At the PBEsol (partly with r2SCAN force constants) + T-matrix and Boltzmann transport level, the Fe_C defect in zinc-blende SiC (Q = +2 e, N_unpaired = 2, Fe shifted off the lattice site (quasi-interstitial with adjacent vacancy), free-carrier scattering omitted, N_defect = 1 x 10^20 cm^-3) (remark: the same calculation in r2SCAN missed its lab check on dopants that give free carriers; the defect's scattering is probably a little low; leaves out scattering by the defect's spin or reorientation; from a small supercell, whose images affect the defect strongly; rough, as it relaxed to another structure than r2SCAN's; that move may be an artifact of one k-point; rough, as its distortion may be an artifact of one k-point; sensitive to a small gap between the defect's levels) shows a mean phonon-defect scattering rate (2 THz) of 1.6 ns⁻¹, a mean phonon-defect scattering rate (3 THz) of 28 ns⁻¹, a mean phonon-defect scattering rate (4 THz) of 210 ns⁻¹, a mean phonon-defect scattering rate (6 THz) of 220 ns⁻¹, a mean phonon-defect scattering rate (8 THz) of 220 ns⁻¹ and a mean phonon-defect scattering rate (12 THz) of 200 ns⁻¹.